DFT results

ZrWMo2S8 (zirconium tungsten molybdenum sulfide) (P-6m2, #187), selenium-for-sulfur substitution (Se_S) (site 1 of 4), 1/24 substitution | HSE06+D3(BJ) (remark: doubtful: the cells may differ in a second way, such as a distortion that only some of them made, so their differences needn't come from the stated change) | mean density of states in a window of roughly ±0.4 eV centred on E_F 0.090 states/eV per atom
Ti-Fe-Ni compound Ti4Fe3Ni (Pmmm, #47) | vdW-DF3-opt2 | mean density of states in a window of roughly ±0.4 eV centred on E_F 0.817 states/eV per atom
TiTaRu6 (P4/mmm), neutral Ru-on-Ta antisite, 32-atom cell | GGA-PBEsol | mean density of states in a window of roughly ±0.4 eV centred on E_F 1.122 states/eV per atom
Pd8PtTe6 (Cm), close pair | GGA-PBEsol | mean density of states in a window of roughly ±0.4 eV centred on E_F 0.532 states/eV per atom | E_int of the pair (< 0 for attraction) 0.097 eV
Nb3Si2 (niobium silicide) (P4/mbm, #127), calcium-for-niobium substitution (Ca_Nb) (6-fold site), 1/18 substitution | LDA | mean density of states in a window of roughly ±0.4 eV centred on E_F 0.541 states/eV per atom
Mg2VO4 (magnesium vanadium oxide) (Fd-3m, #227), manganese-for-magnesium substitution (Mn_Mg), 1/8 substitution | LDA | mean density of states in a window of roughly ±0.4 eV centred on E_F 0.357 states/eV per atom | near-E_F spin polarization 92.69 % | cell spin magnetic moment 8.996 μ_B | maximum local spin moment 4.324 μ_B
ZrPtSe2Te2 (P-3m1, #164), neutral selenium vacancy (V_Se), cell size N_atoms = 24 | mBEEF | mean density of states in a window of roughly ±0.4 eV centred on E_F 0.356 states/eV per atom
Cr2AlC (chromium aluminum carbide) (R3m, #160) | r2SCAN+rVV10 | mean density of states in a window of roughly ±0.4 eV centred on E_F 0.800 states/eV per atom